Simulation summary

With r²SCAN+rVV10 on rescaled r²SCAN geometries, we obtain for an interstitial F atom in Ti2AlC (#194) (HF and H2 partial pressures of 1 bar each, compound formation neglected) (remark: not checked against measurements; beyond the dilute limit, so only a formal value) a log₁₀ c_eq (dissolved F atoms per host atom, T = 100 °C) of 2.9, a log₁₀ c_eq (dissolved F atoms per host atom, T = 400 °C) of -0.5 and a log₁₀ c_eq (dissolved F atoms per host atom, T = 800 °C) of -1.9.
Calculations on an ordered monolayer of the sulfonic acid C8H18O3S (R-SO3H → RSO3* + ½ H2, R = octyl) on clean Ag(111) with r²SCAN+rVV10 on rev-vdW-DF2 geometries (remark: not checked against measurements; a small difference, which magnifies errors) yield a reaction energy per additional molecule as coverage goes from 3.47 to 3.97 nm⁻² (negative if favourable) of -2.1 eV and a reaction energy per additional molecule as coverage goes from 3.97 to 4.63 nm⁻² (negative if favourable) of -2.0 eV.
With PBEsol, we obtain for the C54 TiSi2(001)/TiN(111) (N-terminated) coincidence interface with P at a substitutional Ti site (one solute atom in 1.38 nm², cells matched 7:19 at the surfaces, in-plane twist 4.2°, TiN strains -3.1% and -3.6%, abc setting ordered shortest to longest) (remark: the same calculation in r2SCAN missed its lab check; an idealized interface, with no sites tried inside the TiN; the fracture surfaces are metastable; the conductor would break within itself first) a Rice-Wang ΔW_sep per solute, solute retained on the cleaved TiSi2 surface (< 0 embrittling) of -4.64 eV.
With optB88-vdW//rev-vdW-DF2, we obtain for Zn(C2H5)2(ads) → Zn(C2H5)(ads) + C2H5(ads) on I-covered Mo(110), initial I coverage 5.3 atoms nm⁻² (slab cell with a surface area of 1.12 nm²) (remark: the same calculation in rev-vdW-DF2 missed its lab check on clean surfaces' barriers) an E_a from the adsorbed reactant of 0.08 eV, a TS energy vs. gas-phase reactant of -0.82 eV and a ΔΔE_TS (covered − clean, each vs. gas phase) of 0.87 eV.
Calculations on interstitial Cu at the core of the 30° Shockley partial dislocation with P core atoms in GaP (#216) (Burgers vector 1/6⟨112⟩, line along ⟨110⟩, glide plane (111), core structure: glide set, with its core atoms paired along the line, one defect per 15.4 Å of line) with r²SCAN yield a Cu nearest-neighbour distance at the dislocation core (q = -1) of 2.19 Å, a net atomic charge of Cu at the dislocation core from Löwdin population analysis, charge state -1 of 0.73 e, a lowest-energy site to core center distance (q = -1) of 0.8 Å and a Voronoi excess volume, before segregation, of its most favourable core site at charge -1 of 2.0 %.
With optB88-vdW//rev-vdW-DF2, we obtain for the elementary step CH3CH(CH3)OH* → CH3CH(CH3)O* + H* on CH2CHCHCH2-covered Ru(0001) with 2.0 preadsorbed CH2CHCHCH2 per nm² (slab cell with a surface area of 1.02 nm²) (remark: the same calculation in rev-vdW-DF2 missed its lab check on clean surfaces' barriers) an E_a from the adsorbed reactant of 0.56 eV and a ΔΔE_TS (covered − clean, each vs. gas phase) of -0.06 eV.
With r²SCAN ΔSCF on r²SCAN+rVV10 geometries, we obtain for a C atom (in a molecule with no bond to the surface; bonded to O and Co; one of 6 alike) of intact adsorbed dicobalt hexacarbonyl tert-butylacetylene on β-Si3N4(0001) termination carrying 6.0 NH2 + 6.0 NH per nm² (coverage 0.67 × 10¹⁴ cm⁻²) (remark: not checked against measurements; less sure, as electrons probably drifted into a level that the hole pulls down) a core-level C 1s binding-energy shift (relative to C bonded to O and Co in gaseous CCTBA, a mean over 6 such atoms) of -0.98 eV and a final-state (screening) part of the C 1s shift (relative to C bonded to O and Co in gaseous CCTBA, a mean over 6 such atoms) of -0.74 eV.
Calculations on an H atom (neighbours In at 1.76 Å (which has 4 O), In at 2.44 Å (5 O); nearest O at 2.39 and 2.53 Å) at an O vacancy with one H 4.2 Å away (charge +1; as H on metal; the missing O was bonded to 3 In and 1 Zn; the metals nearest to the vacant site are In at 2.0 Å, In at 2.3 Å, In at 2.5 Å, Zn at 2.6 Å and Zn at 2.6 Å) in amorphous In-Zn oxide (In:Zn = 1:1) with LAK on r²SCAN geometries (remark: such values missed their lab check, which had only other elements; a learned potential made the glass) yield a C_Q (e²qQ/h) of ²H of 0.061 MHz and an electric-field-gradient (EFG) asymmetry η of 0.06.